Calculated properties

Al [Fm3̄m, #225], Ga diffusion via vacancies, Al-site substitutional–vacancy pair, vacancy also on the Al site | RPBE on r2SCAN geometries (remark: the same calculation in r2SCAN missed its lab check on differences between solutes) | intrinsic diffusion activation energy (equilibrium vacancies) 1.08 eV | diffusion activation energy at constant vacancy concentration 0.54 eV
MoSi₂ [I4/mmm, #139], Nb diffusion via vacancies, Mo sublattice, paired with V_Mo, rich limits at the elemental references or the onset of spontaneous vacancy formation, other compounds not considered | optB86b-vdW on r2SCAN geometries (remark: the same calculation in r2SCAN missed its lab check; may not be converged with the cell's size; a structure wasn't relaxed in its final electronic state; an upper bound; diffusion in real samples may be far faster) | Q with thermal equilibrium vacancies (Mo-rich limit) 9.56 eV | Q with thermal equilibrium vacancies (Si-rich limit) 8.18 eV